Computed values

Al5P2Sb3 (I-4m2) by SevenNet-l3i5 (machine-learned potential) → bulk modulus 60 GPa
SnSb3 (No. 25), point defect V_Sn (q = 0), 32-atom cell by r2SCAN meta-GGA → average outward displacement of the defect's nearest neighbors 0.175 angstrom, maximum atomic displacement in the host lattice 0.421 angstrom
Pd6Ag2B (No. 225), (111) face, 9.3 Å film by r2SCAN+SOC (remark: doubtful: it includes the strain energy of another functional's geometry) → surface energy σ 1.30 J/m2
Zr6BiSb (No. 200), point defect Ag_Bi, 1 in 4 by DFT-LDA → density of electronic states g(E) within roughly 0.4 eV on either side of the Fermi level 1.305 states/eV per atom
PdNiCu2 (R-3m), (11-20) surface, 6.5 Å film by v2-sregTM → net spin moment 0.13 Bohr magnetons per atom
KNa2P (Pmmn) by DFT (PBEsol) → volume 27.5 A^3/atom
Hf2SiAsTe2 (No. 115), atomically thin sheet, 1 layer by rVV10 → density of electronic states g(E) within roughly 0.2 eV on either side of the Fermi level 0.230 states/eV per atom
BiSbSeTe2, point defect V_Sb (q = 0) (site 3 of 3) in a sheet, 30-atom cell by MGGAC → calculated largest energy gap near the Fermi level 1.252 eV, calculated occupied-unoccupied gap 0.000 eV
CdHg4Zn3S8 (No. 156), point defect V_Hg (q = 0) (site 2 of 4), 48-atom cell by r2SCAN meta-GGA (remark: doubtful: the moment doesn't fit the electron count, so bands are partly filled on this k-mesh) → total magnetization of the cell 0.657 Bohr magnetons, largest atomic spin magnetic moment 0.105 Bohr magnetons
PdCuSn (No. 139), (001) face, 20.3 Å film by HSEsol (remark: doubtful: it includes the strain energy of another functional's geometry) → surface energy σ 0.95 J/m2
MgCd2ZnSe4 (No. 111), point defect Mg_Zn (q = 0), 32-atom cell, from the pure elements by PET-OMAD-S (machine-learned potential) → E_form -1.12 eV
CuRhF6 (No. 163), point defect O_F, 2.78% O by r2SCAN meta-GGA → total magnetization of the cell 13 Bohr magnetons, largest atomic spin magnetic moment 1.010 Bohr magnetons